First-principles data

LaSmSiO5 (C2/c) by r²SCAN -> ΔE_f -3.59 eV/atom
Th2MnAl3 (P63/mmc), (11-22) surface by r²SCAN -> specific surface energy 1.38 J/m²
cubic AgI (#216) by r2SCAN+rVV10 -> mass density 5.63 g/cm3, ΔE vs. competing phases 22 meV/atom, cohesive energy 2.56 eV/atom; vs lab value: density = 5.67 g/cm³ (sphalerite); AgI (phase not stated): cohesive energy = 2.3 eV per atom
tetragonal RhV6Hf (#123) by r²SCAN -> volume 14.6 Å^3/atom
Li2YFe3Te6 (P-31m), double counting: fixed, bands: pbesol, kelvin: 600 by PBEsol+DMFT at 600 K with a fixed double counting -> share of the density of states projected onto magnetic ions at the poorer gap edge in dynamical mean-field theory (0 if there is no gap or a wide band sets it) 0.00 %, average long-lived magnetic moment of the Fe atoms from DMFT 2.99 Bohr magnetons
cubic Cu3CaGe4O12 (#204) by r2SCAN+U -> bulk modulus K 235 GPa
Ag2Zn3O4 (Pmmm) by r²SCAN -> magnetic moment per atom 0.00 μB per atom
tetragonal ordered Mg0.5Hg0.5Te (#122), (100) slab by r2SCAN+rVV10 -> specific surface energy 0.37 J/m²
rhombohedral VMgO2 (#166) by r2SCAN+U -> mass density 4.61 g/cm3, ΔE vs. competing phases -1 meV/atom
trigonal NbZnN (#156) by r²SCAN -> mass density 7.47 g/cm3, ΔE vs. competing phases 281 meV/atom, cohesive energy 4.84 eV/atom, N(E_F) 0.53 per eV per atom
hexagonal ZrBaSe3 by r2SCANh -> magnetic moment per atom 0.00 μB per atom
MnFeHfN3 (P63mc) by r²SCAN -> calculated minimum direct energy gap 0.94 eV
orthorhombic PtYB (#61) by r²SCAN -> calculated band gap 0.00 eV
Ir2AsO5 (Immm) by r2SCAN+rVV10 -> volume 10.7 Å^3/atom
monoclinic Mo2O5 (#15) by r2SCAN+U -> maximum local magnetic moment 1.52 Bohr magnetons, μ_0M 0.00 T, min(E_non-FM) − E_FM -4.1 meV per magnetic atom
monoclinic Fe3Sc2Si3 (#12) by r²SCAN -> maximum local magnetic moment 2.48 Bohr magnetons, μ_0M 0.00 T, absolute DOS spin polarization at E_F 0.00 %, min(E_non-FM) − E_FM -30 meV per magnetic atom